Computed values

Within r²SCAN0, LiBeF3 in #14 is found to have a calculated band gap of 12.20 eV.

LiB3C in #127 was studied in r²SCAN, where its density equals 1.95 g cm⁻³, its E_hull (compound itself excluded from the hull) equals 120 meV per atom, its crystal binding energy relative to isolated atoms equals 5.77 eV atom⁻¹ and its total density of states (TDOS) at E_F equals 0.00 per eV per atom.

BaCo2O4 in #40 was studied in r²SCAN+U, where its magnetic moment equals 0.00 μB/atom.

Within rev-vdW-DF2, LiAgBr4 in #15 is found to have a calculated band gap of 0.32 eV.

BaGe2P2 in #141 was studied in r²SCAN, where its magnetic moment equals 0.00 μB/atom.

L21 Co2VSi (double counting: fixed, kelvin: 600) was studied in PBEsol+DMFT at 600 K with a fixed double counting, where its proportion of states on the magnetic ions at the poorer edge of the DMFT band gap, defined as 0 if the gap is absent or set by a broad band equals 0.0 %.

Within r²SCAN, TlCuW2O8 in #3 is found to have a cell volume per atom of 12.1 Å3/atom.

Within r²SCAN+U, SrCoGe2O6 in #173 (remark: the magnetic order is undecided) is found to have a largest atom-resolved magnetic moment of 2.55 μB, a magnetic polarization J of 0.27 T and an energy advantage of parallel spin alignment over the best alternative arrangement of 0.0 meV per magnetic atom.